* a-GaZnO (Ga:Zn = 1:5), Zn atom (neighbours O at 1.86, 1.88 and 1.92 Å; nearest metal Ga at 2.72 Å; 2.29 Å from the defect) at an O vacancy (charge +1; the missing O was bonded to 1 Ga and 3 Zn; nearest metals Ga at 1.8 Å, Zn at 2.3 Å, Zn at 2.3 Å, Zn at 2.4 Å and Zn at 3.5 Å): LAK on r2SCAN geometries (remark: not checked against measurements; a learned potential made the glass; the isotropic part lacks core polarization; this form is never the stable one in HSE06) isotropic value of the ⁶⁷Zn hyperfine A tensor -9.5 MHz, ⁶⁷Zn hyperfine coupling A_xx (smallest-magnitude principal value) -2.8 MHz, ⁶⁷Zn hyperfine tensor eigenvalue of second-largest magnitude -12.4 MHz, principal ⁶⁷Zn HFCC (largest in magnitude) -13.2 MHz